Crystal; Symmetry; Functional; Reflectance (450 nm) [%]; Reflectance (550 nm) [%]; Reflectance (633 nm) [%]; Reflectance (650 nm) [%]
MoV2Ti4; R-3m, no. 166; r²SCAN; 49; 52; 55; 57
Zn2RbF6; P-31m, no. 162; r²SCAN; 6; 24; 11; 14
Ag2Th; P6/mmm, no. 191; r²SCAN; 53; 67; 69; 70
ZrLaSb; P4/nmm, no. 129; r²SCAN+rVV10; 42; 40; 43; 42
Cu2PtMn; P4/mmm, no. 123; r²SCAN; 58; 68; 66; 65
VGaS2; P-6m2, no. 187; r²SCAN; 59; 51; 50; 51
Zn3GaO4; I-42m; r²SCAN; 1; 4; 66; 72
Al2NiTm; Cmcm, no. 63; r²SCAN; 54; 53; 57; 57
ZnAg2Cu; P4mm, no. 99; r²SCAN; 72; 91; 93; 93
GaNi4Y2Si3; P-4m2, no. 115; r²SCAN; 41; 48; 50; 51
Pt2GeSi; Pmc21; r²SCAN; 51; 45; 45; 45
SnLa3N2; Pmmn, no. 59; r²SCAN+rVV10; 37; 37; 38; 37
NiAgS4; P2/c, no. 13; r²SCAN; 29; 31; 33; 33
Ca2CuIn8; P4/mmm; r²SCAN; 76; 78; 80; 80
ScPtGe; P-62m; r²SCAN; 52; 47; 46; 47
Ca4RhAu; P4/mmm; r²SCAN; 53; 63; 66; 66
Sc4Pd3; R-3m; r²SCAN; 25; 48; 56; 55
CuPt2Ni; R-3m, no. 166; r²SCAN; 64; 66; 68; 69
InSrK2As2; Pmc2_1, no. 26; r²SCAN+rVV10; 30; 33; 29; 28
AlPdTi4; P4/mmm, no. 123; r²SCAN; 53; 60; 62; 62
Al3GaAu4Ca2; P-4m2, no. 115; r²SCAN; 68; 72; 69; 70
Al9Rh4Sc11; Cmmm, no. 65; r²SCAN; 53; 52; 55; 55
In3Mg2Ca; P6_3/mmc, no. 194; r²SCAN; 76; 77; 80; 79
RhZr8; I4/mmm, no. 139; r²SCAN; 53; 53; 63; 64